First-principles data

Formula & Space group & System & Theory & Remark & Surface energy σ [J m⁻²] \\
\hline
delafossite copper aluminum dioxide & No. 166 & (11-20) facet, 10.0 Å film & DFT (PBEsol) & - & 1.49 \\
MgO$_{5}$TiZr & No. 12 & (001) facet, 10.2 Å film & SevenNet-l3i5 (machine-learned potential) & - & 1.33 \\
CoNi$_{2}$Zn & No. 123 & (110) facet, 7.1 Å film & DFT (PBEsol) & - & 2.27 \\
CuP$_{2}$Pd$_{7}$ & No. 139 & (100) facet, 5.8 Å film & DFT (r2SCAN) & - & 1.30 \\
CuRhSe$_{4}$ & No. 10 & (100) facet, 19.2 Å film & DFT (PBEsol) & - & 0.42 \\
K3NbSe2Te2 & Fmm2 & (110) surface, 8.1 Å film & DFT (PBEsol) & - & 0.18 \\
Cd$_{2}$MgSSe$_{2}$ & No. 71 & (001) facet, 11.7 Å film & BLYP & doubtful: it includes the strain energy of another functional's geometry & 0.27 \\
LaMgPd$_{2}$Zn & No. 119 & (100) facet, 4.0 Å film & SOGGA & doubtful: it includes the strain energy of another functional's geometry & 1.18 \\
CoRh & No. 141 & (110) facet, 7.7 Å film & DFT (r2SCAN) & - & 2.34 \\
Ag$_{2}$Al & No. 15 & (001) facet, 6.9 Å film & EAM (force field) & - & 0.96 \\
GeI$_{3}$Tl & No. 62 & (010) facet, 6.5 Å film & PET-OMat-S (machine-learned potential) & - & 0.10 \\
SrPd4Bi2 & P42/mnm & (100) surface, 12.3 Å film & PET-OMat-S (machine-learned potential) & - & 0.54 \\